PBE+D3(BJ) gives MoTaSTe₃ (P3m1) a density of 8.307 g/cm³, a mean distance to the nearest neighbour of 2.643 Å, a lattice constant a of 3.471 Å, a lattice constant c of 13.25 Å and a mean distance from the Ta site to its 3 nearest neighbours of 2.470 Å.